[PBEsol] Mg at the [1-210](10-13) STGB in hcp Ru (tilt axis [1-210], boundary plane (10-13)), 0.67 nm² per solute atom (remark: the same calculation in r2SCAN missed its lab check): lowest segregation energy, referenced to a substitutional site in bulk Ru (negative values favour segregation) = -0.68 eV